Simulation summary

Formula, Space group, Theory, Remark, Average electron effective mass [m₀]
Na4BaP2, R-3m, DFT-PBEsol, -, 0.13
Ra2ZnF6, #164, DFT-PBEsol, -, 0.38
corundum Ir2O3, -, DFT-r2SCAN, doubtful, 2.78
Pb5STe4, R3m, vdW-DF-cx, -, 0.35
K2NaBr3, #71, vdW-DF, -, 0.39
Ba4AsBiO, #107, r2SCAN+D3(BJ)-ATM, -, 0.24
RbLaF4, #123, TM, -, 0.64
TlPO4, #82, DFT-PBEsol, -, 0.77
MgZrIrIn, #216, LAK, -, 1.03
Al2CS, #115, SCAN, -, 0.27
RbAgPtF6, P312, DFT-PBEsol, doubtful, 5.01
CaCdOS, #186, DFT-r2SCAN, -, 0.29
MgPbHg2S4, #121, GLLB-SC, -, 0.38
Sc2Cu2S2TeSe, Cm, DFT-PBEsol, -, 1.28
Sr2CdC3N6, #12, DFT (LDA), -, 0.72
Sn3PbO8, #6, DFT (LDA), -, 0.15
K2TeI6, #225, DFT-PBEsol, -, 0.22
Li2CdSiSe4, I-4, DFT-r2SCAN, -, 0.29
Ga5Al3Sb8, Amm2, DFT-r2SCAN, doubtful, 0.14
InAl2P2Sb, #119, DFT-PBEsol, -, 0.19
ordered MgGe0.5Si0.5P2, #82, GLLB-SC, doubtful, 0.63
BiSbO3, #33, r2SCAN+D3(BJ), -, 0.54
Rb2PdF2Cl2, #25, optB88-vdW, -, 1.39
CaCdZnTe2Se, #5, r2SCAN+rVV10, -, 0.17